Compound; Symmetry; Case; lab value; Theory; Remark; Result
TiWMo2Se6Te2; Cm, #8; -; -; PBE+D3(BJ); -; "lattice parameter a 26.53 angstrom; b 3.336 angstrom; unit-cell edge length c 5.851 angstrom; ρ_calc 7.575 g/cm^3; ⟨dNN⟩ 2.560 angstrom; angle between the a and c axes of the conventional cell 102.6 °"
ordered Ge0.25Si0.75O2; P2/m, #10; cell parameters taken from SnSi3O8; -; DFT-PBE; -; "⟨dNN⟩ 1.844 angstrom; average distance from the Ge site to its 6 nearest neighbors 1.936 angstrom"
TiSiC2; P3m1; -; -; DFT (LDA); -; calculated direct gap Eg,dir 1.283 eV
Sr2ZrSnO6; P4/m, #83; -; -; vdW-DF-C09; -; calculated direct gap Eg,dir 3.690 eV
TaRuCo2; P4/mmm; -; -; LDA (VWN); -; "electronic DOS in a window of about ±0.2 eV centered on the Fermi energy 1.090 states/eV per atom; average Fermi velocity 3.126 10⁵ m/s"
Zn4S2SeTe; P3m1, #156; -; -; SevenNet-0+D3(BJ) (machine-learned potential); -; V/N 22 Å3/atom
FeSi-type ruthenium monosilicide; -; -; RuSi (phase not stated): formation enthalpy = -84.5 kJ/mol (298 K); DFT-PBE; -; formation energy per atom -0.6 eV per atom
Co2TiAg; Pmm2, #25; -; -; DFT (r2SCAN); doubtful: it includes the strain energy of another functional's geometry; formation energy per atom 0.2 eV per atom